Formula	Space group	lab value	Theory	Remark	Result
MoF3	Pm-3m, no. 221	MoF3 (distorted ReO3 type, R-3c): ordered moment 3 μB (for Mo)	SCAN+rVV10	-	maximum local spin moment 2.586 μ_B
Sc3FeO6	Cmc21, no. 36	-	DFT-PBEsol	not the ground state	maximum local spin moment 3.763 μ_B; 50th-percentile optical transition energy 6.724 eV